Pd5InSb (P4/mmm) | HSE | density of states within about 0.4 eV of the Fermi level: 0.164 states/eV per atom
tetragonal Pd9Mn2Zr (P4/mmm), zinc-for-palladium substitution (site 4 of 4), 1 in 18 | GGA-PBEsol | density of states within about 0.4 eV of the Fermi level: 0.580 states/eV per atom | spin polarisation near the Fermi level: 22.37 % | net spin moment of the cell: 16.54 μB | largest spin moment on one atom: 3.893 μB